[LAK on r²SCAN geometries] amorphous InGaZnO4 generated with a cooling rate of 270 K/ps, O atom (bonded to 1 In, 1 Ga and 1 Zn; 3.59 Å from the defect) at an O vacancy holding one H (charge -1; as H on metal; the missing O was bonded to 1 In, 1 Ga and 2 Zn; nearest metals Ga at 1.9 Å, Zn at 2.4 Å, Zn at 2.5 Å, In at 2.9 Å and Ga at 3.4 Å) (remark: such values missed their lab check; a learned potential made the glass; it may ionize in a larger cell; metals trap two of the electrons, and in HSE06 such forms are almost never as stable as charge +1): ¹⁷O quadrupolar coupling constant C_Q = -4.30 MHz